Simulation summary

Compound  Space group  Functional  Band gap by r2SCAN0 [eV]
Li₂SrS₂  P3̄m1, no. 164  r²SCAN0  5.19
K₂BaO₂  P3̄m1, no. 164  r²SCAN0  4.69